Calculated properties

crystal & system & theory & result \\
\hline
isolated neutral Ti–Lu diatomic system & lowest electronic state found, unrestricted calculation & scalar-relativistic r²SCAN & S² expectation value at an internuclear distance of 1.3 Å 3.77; S² expectation value at an internuclear distance of 1.4 Å 3.78; S² expectation value at an internuclear distance of 1.5 Å 0.77; S² expectation value at an internuclear distance of 1.6 Å 0.77; S² expectation value at an internuclear distance of 1.8 Å 8.79; S² expectation value at an internuclear distance of 2 Å 8.89 \\
an isolated pair of neutral S and Ge atoms & lowest electronic state found, spin-unrestricted & scalar-relativistic r²SCAN & S² expectation value at an internuclear distance of 0.5 Å 2.00; S² expectation value at an internuclear distance of 0.6 Å 2.00; S² expectation value at an internuclear distance of 0.7 Å 0.00; S² expectation value at an internuclear distance of 0.8 Å 0.00; S² expectation value at an internuclear distance of 0.9 Å 0.00; S² expectation value at an internuclear distance of 1 Å 0.00 \\
isolated neutral Kr–Ru diatomic system & lowest electronic state found, unrestricted calculation & scalar-relativistic r²SCAN & S² expectation value at an internuclear distance of 1.4 Å 2.01; S² expectation value at an internuclear distance of 1.5 Å 2.01; S² expectation value at an internuclear distance of 1.6 Å 2.01; S² expectation value at an internuclear distance of 1.8 Å 2.01; S² expectation value at an internuclear distance of 2 Å 2.01; S² expectation value at an internuclear distance of 2.2 Å 2.02 \\
isolated neutral Si–Zr diatomic system & lowest electronic state found, unrestricted calculation & scalar-relativistic r²SCAN & S² expectation value at an internuclear distance of 1.8 Å 2.01; S² expectation value at an internuclear distance of 2 Å 2.02; S² expectation value at an internuclear distance of 2.2 Å 0.73 \\
isolated neutral N–Se diatomic system & lowest electronic state found, unrestricted calculation & scalar-relativistic r²SCAN & S² expectation value at an internuclear distance of 1.5 Å 0.76 \\
isolated neutral In–Pt diatomic system & lowest electronic state found, unrestricted calculation & scalar-relativistic r²SCAN & S² expectation value at an internuclear distance of 0.9 Å 0.76; S² expectation value at an internuclear distance of 1 Å 0.76; S² expectation value at an internuclear distance of 1.1 Å 0.76; S² expectation value at an internuclear distance of 1.2 Å 0.76; S² expectation value at an internuclear distance of 1.3 Å 0.76; S² expectation value at an internuclear distance of 1.4 Å 0.76 \\
Be–Be pair (neutral atoms, isolated) & lowest electronic state found, unrestricted calculation & scalar-relativistic r²SCAN & S² expectation value at an internuclear distance of 0.05 Å 2.01; S² expectation value at an internuclear distance of 0.07 Å 2.01; S² expectation value at an internuclear distance of 0.1 Å 2.01; S² expectation value at an internuclear distance of 0.125 Å 2.01; S² expectation value at an internuclear distance of 0.15 Å 2.01; S² expectation value at an internuclear distance of 0.2 Å 2.01 \\
isolated neutral C–Mg diatomic system & lowest electronic state found, unrestricted calculation & scalar-relativistic r²SCAN & S² expectation value at an internuclear distance of 0.7 Å 2.01; S² expectation value at an internuclear distance of 0.8 Å 0.00; S² expectation value at an internuclear distance of 0.9 Å 0.00; S² expectation value at an internuclear distance of 1 Å 0.00; S² expectation value at an internuclear distance of 1.1 Å 2.01; S² expectation value at an internuclear distance of 1.2 Å 2.01 \\
isolated neutral Nb–Hg diatomic system & lowest electronic state found, unrestricted calculation & scalar-relativistic r²SCAN & S² expectation value at an internuclear distance of 2.4 Å 8.76; S² expectation value at an internuclear distance of 2.6 Å 8.76; S² expectation value at an internuclear distance of 2.8 Å 8.76 \\
Pt–Pt pair (neutral atoms, isolated) & lowest electronic state found, unrestricted calculation & scalar-relativistic r²SCAN & S² expectation value at an internuclear distance of 1.6 Å 2.09; S² expectation value at an internuclear distance of 1.8 Å 2.12; S² expectation value at an internuclear distance of 2 Å 2.05; S² expectation value at an internuclear distance of 2.2 Å 2.02 \\
an isolated pair of neutral O and Hg atoms & lowest electronic state found, spin-unrestricted & scalar-relativistic r²SCAN & S² expectation value at an internuclear distance of 0.5 Å 0.00; S² expectation value at an internuclear distance of 0.6 Å 0.00; S² expectation value at an internuclear distance of 0.7 Å 0.00; S² expectation value at an internuclear distance of 0.8 Å 0.00; S² expectation value at an internuclear distance of 0.9 Å 0.00; S² expectation value at an internuclear distance of 1 Å 0.00 \\
isolated neutral Na–Rh diatomic system & lowest electronic state found, unrestricted calculation & scalar-relativistic r²SCAN & S² expectation value at an internuclear distance of 0.5 Å 0.00; S² expectation value at an internuclear distance of 0.6 Å 0.72; S² expectation value at an internuclear distance of 0.7 Å 1.79; S² expectation value at an internuclear distance of 0.8 Å 0.00; S² expectation value at an internuclear distance of 0.9 Å 0.00; S² expectation value at an internuclear distance of 1 Å 0.00 \\